## amorphous In-Ga-Zn oxide (In:Ga:Zn = 2:2:1), In atom (bonded to 5 O and 1 H; to 5 O without the defect; 2.03 Å from the defect) at interstitial H (charge -1; as H on metal; nearest metals Zn at 1.6 Å, In at 2.0 Å, In at 3.3 Å, Ga at 3.4 Å and In at 3.6 Å)
HSE06 on r2SCAN geometries results
remark: such values missed their lab check, which had only other elements; a learned potential made the glass; usually not the lowest form at this charge; includes a lasting rearrangement of the glass
quadrupole coupling C_Q of ¹¹⁵In: -200 MHz

## H2O* + Cl* → HCl* + OH* on CoAl(110) (Al/Co termination)
harmonic transition-state theory on rev-vdW-DF2 results
remark: this method missed its lab check on barriers
log10 of the forward rate constant in s⁻¹ (200 °C, per site at unit coverages): 2.9
log10 of the forward rate constant in s⁻¹ (300 °C, per site at unit coverages): 4.6
log10 of the forward rate constant in s⁻¹ (400 °C, per site at unit coverages): 5.8
log10 of the backward rate constant in s⁻¹ (300 °C, per site at unit coverages): 11.0

## hafnium silicate in I41/amd, Si antisite on the Hf site, charge 0, atom: O with 1 Si at 1.59 Å and 1 Hf at 1.99 Å, 3.0 Å from the defect
r2SCAN ΔSCF results
remark: such values missed their lab check
core-level O 1s binding-energy shift (relative to the perfect crystal): -0.92 eV
initial-state part of the O 1s shift (relative to the perfect crystal): -0.94 eV
final-state (screening) part of the O 1s shift (relative to the perfect crystal): 0.02 eV

## Co in P63/mmc, Ru on Co's site at the basal ⟨a⟩ edge dislocation, Burgers vector 1/3⟨11-20⟩, line along ⟨1-100⟩, glide plane (0001), one defect per 8.7 Å of line
RPBE results
distance from Ru to its nearest atom (in the bulk): 2.54 Å
Löwdin charge of Ru (in the bulk): -0.21 e
Hirshfeld moment of Ru (in the bulk): 0.49 μB

## amorphous Al2O3 with an amorphous ZrO2 overlayer, Zr atom (bonded to 1 H at 1.89 Å and 6 O at 2.08 to 2.33 Å; bonded to the added H; 1.6 Å into the amorphous ZrO2 from the interface) at interstitial H (charge -1; 0.3 Å into the amorphous ZrO2 from the interface) in a stack
HSE06 ΔSCF results
remark: atoms' shifts narrowly missed their lab check; one small model of the interface
core-level Zr 3d binding-energy shift (relative to the mean line inside the amorphous ZrO2 without the defect): -0.53 eV

## In-Ga-Zn oxide (amorphous, 2:1:2 metal atomic ratio), O atom (bonded to 1 In and 3 Zn; 3.22 Å from the defect) at an O vacancy (charge 0; the missing O was bonded to 2 In and 2 Zn; nearest metals Zn at 1.6 Å, Zn at 1.7 Å, In at 1.9 Å, In at 2.6 Å and Ga at 3.4 Å)
DFT-r2SCAN results
remark: not checked against measurements; a learned potential made the glass; with the core hole its sign may differ
initial-state O 1s binding-energy shift (relative to its element's mean in the defect-free film): -0.22 eV
initial-state O 1s binding-energy shift (relative to the same atom without the defect): -0.10 eV

## polar orthorhombic (Pca21) HfO2 with Gd on 6.25% of the cation sites and Ta on 6.25% of the cation sites, stress-free, one quasi-random Hf28Gd2Ta2O64 cell, uniform polarization reversal through the tetragonal structure
DFT (LDA) results
remark: not checked against measurements
switching barrier: 61.8 meV per formula unit
energy of the reversed state relative to the start, with the dopants left in place: -3.9 meV per formula unit
spontaneous polarization (half the charge switched along c): 56.1 μC/cm²

## monoclinic hafnium oxide in P21/c, Pd replacing Hf, net spin 1 μB at charge -1 and 0 μB at charge -2, in a metastable form at charge -1
DFT-HSE06 results
remark: the carrier changes its orbital on the way; such barriers missed their lab check, and real ones can be far lower
Marcus capture barrier (electron capture at charge -1): 1.06 eV

## ZnEt2 adsorbed on amorphous SiO2 with 2.1 OSiMe3 and 2.1 OH per nm², coverage 0.69 per nm², intact
HSE06-D3//r2SCAN+rVV10 results
remark: not checked against measurements; one small patch, and a learned potential made the glass; the surface is metastable, as it has a lower form
adsorption energy (negative if bound): -0.89 eV

## diamond cubic Si in Fd-3m, interstitial Ti, in its lowest form at each charge
DFT-HSE06 results
relaxation volume (charge 0): 5.6 Å³
slope of the formation energy with tensile biaxial strain in the (001) plane (charge 0): -43 meV/%
slope of the formation energy with tensile strain under uniaxial stress along [110] (charge 0, minimum over orientations): -21 meV/%
slope of the formation energy with tensile strain under uniaxial stress along [110] (charge 0, maximum over orientations): -19 meV/%

## one Sn adatom on bare c-TaN(100) (distorted), unreacted with the surface
DFT-PBEsol results
remark: the same calculation in r2SCAN+rVV10 missed its lab check; the program warned about an electronic state; a soft, vacancy-free slab, unlike the real crystal
binding energy against the free atom (positive if bound): 3.59 eV

## an adlayer of N(CH3)2 on Si-terminated HfSi(210) (axes b < c < a), 1.07 nm² cell
r2SCAN+rVV10//rev-vdW-DF2 results
remark: not checked against measurements; the surface itself rearranges; a forced packing, past saturation
mean formation energy per adsorbate (7.5 per nm², against CH4(g), NH3(g) and H2(g)): 2.74 eV

## WOI2 adsorbed on W(110)
RPBE//rev-vdW-DF2 results
remark: the same calculation in rev-vdW-DF2 missed its lab check on binding energies; some starts fell apart, so it may be short-lived
harmonic free energy of adsorption at 10 Pa (200 °C): -2.81 eV
harmonic free energy of adsorption at 10 Pa (300 °C): -2.51 eV
harmonic free energy of adsorption at 10 Pa (400 °C): -2.20 eV

## gaseous Mo(EtCp)2, name: bis(ethylcyclopentadienyl)molybdenum
ωB97M-V without VV10//ωB97X-D3(BJ) results
dipole moment: 0.89 D

## N on O's site in amorphous In-Ga-Zn oxide (In:Ga:Zn = 5:1:3), at an O site originally bonded to Zn at 1.90 Å, Zn at 2.10 Å, In at 2.11 Å, In at 2.15 Å
HISS results
remark: a learned potential made the glass; not checked against measurements, and a related check on crystals missed; one site in one model
reaction energy of filling the O vacancy (negative if favourable) (from ½N2, charge 0 when empty and -1 when filled, Fermi level at the conduction band minimum): 0.29 eV
reaction energy of filling the O vacancy (negative if favourable) (from ½N2, charge +2 when empty and -1 when filled, Fermi level at the conduction band minimum): -0.37 eV

## gaseous NbCl5(CO), name: carbonylpentachloroniobium
r2SCAN-D4//ωB97X-D3(BJ) results
remark: not checked against measurements
vertical ionization energy: 10.17 eV
adiabatic ionization energy: 9.83 eV
vertical electron affinity: 2.53 eV
adiabatic electron affinity: 3.17 eV
anion vertical detachment energy: 3.37 eV